HCOOH* dissociation to HCOO* + H* on CH$_2$CHCH$_2$/Ir(111) with 2.9 CH$_2$CHCH$_2$ species/nm², surface cell area 1.03 nm² by rev-vdW-DF2 (remark: not checked against measurements) => reaction energy E$_{rxn}$, non-interacting separate adsorbates -0.76 eV
reaction HCOOH* → COOH* + H* on Ru(0001) precovered with 2.9 TMM per nm², 1.02 nm² cell, tmm: trimethylenemethane by rev-vdW-DF2 (remark: not checked against measurements) => reaction energy E$_{rxn}$, non-interacting separate adsorbates -0.47 eV
clean Y$_2$O$_3$(111), bixbyite (D5_3) structure, ligand transfer O* + CF4 → O-CF3* + F*, which hands F to a top Y atom (originally bonded to 5 O), 1.94 nm² surface cell by rev-vdW-DF2//r²SCAN+rVV10 (remark: not checked against measurements; the ligand ends on another atom) => reaction energy relative to the separated reactants -3.16 eV
Si(110), with one H on each top Si atom, etch step (*Si)(*SiH)2SiH + H(g) → Si-H-Si, with the radical bridging the two atoms whose bond has parted (H• breaking the Si-Si chain bond), 1.25 nm² cell by RPBE//r²SCAN+rVV10 (remark: not checked against measurements) => product energy relative to the separated reactants -0.30 eV
dissociation of Rh(cyclo[CCHCHCHCH])(COD)* into Rh(COD)* and cyclo[CCHCHCHCH]* on the Rh(100) surface, cod: 1,5-cyclooctadiene by RPBE//rev-vdW-DF2 (remark: this method puts whole depositions too far uphill; an adsorbate's ring lies on the surface, and has nearly left its metal) => reaction energy E$_{rxn}$, non-interacting separate adsorbates 0.07 eV
AlH$_2$F* → AlHF* + H* on D0₂₃-ZrAl$_3$(110), Al-terminated by RPBE//rev-vdW-DF2 (remark: this method puts whole depositions too far uphill) => reaction energy E$_{rxn}$, non-interacting separate adsorbates 0.12 eV
the reaction CH3N(CH)CH2* → CH3NCH2* + CH* on Al-terminated Ni2Al3(10-11) by RPBE//rev-vdW-DF2 (remark: not checked against measurements) => reaction energy E$_{rxn}$, non-interacting separate adsorbates -1.53 eV
NH* + * → H* + N* on Pt(111), with * a surface site by RPBE//rev-vdW-DF2 (remark: not checked against measurements) => reaction energy E$_{rxn}$, non-interacting separate adsorbates 0.37 eV